DFT (LDA) run on Cd2AlAsN4 (Pmn21) finished: atomic volume = 12.6 Å³ per atom
DFT-HSE06 run on LuMnNO (P4/mmm, #123) (remark: not the ground state; without LO-TO splitting) finished: highest-frequency Γ mode without LO–TO splitting = 509 1/cm
DFT-r2SCAN run on Ce3GaN (Pm-3m) (remark: doubtful) finished: atomic volume = 23.4 Å³ per atom
DFT-r2SCAN run on ordered LiMg₀.₅Zn₀.₅As (P-4m2, #115) (remark: without LO-TO splitting) finished: highest-frequency Γ mode without LO–TO splitting = 414 1/cm
rigid-ion Morse (force field) run on hexagonal Gd2O3 (P-3m1), +2.25% shear strain between [1-100] and [0001] finished: strain-induced change in total energy = 1.364 meV/atom, shear stress σ_s = 1.308 GPa
PET-OMAD-S (machine-learned potential) run on B3PAsSb (Cm) finished: Hill-averaged shear modulus G_H = 98.12 GPa, Hill-averaged Young's modulus = 236.8 GPa, Poisson's ratio (Hill) = 0.207, Vickers hardness (empirical model) = 14.82 GPa, polycrystalline longitudinal elastic wave velocity v_l = 7.210 km/s, aggregate shear-wave velocity V_S = 4.384 km/s
DFT-HSE06 run on Y₂SiSe (P4/mmm, #123) finished: DOS within ~0.2 eV of E_F = 0.153 states/eV per atom, Fermi velocity averaged over the Fermi surface = 6.482 10⁵ m/s, Hill-averaged shear modulus G_H = 47.87 GPa, Hill-averaged Young's modulus = 118.7 GPa, elastic constant C11 = 124.5 GPa, elastic constant C12 = 73.66 GPa
r²SCAN+rVV10 run on Ti6N2O (P-31m) finished: calculated energy band gap = 0.00 eV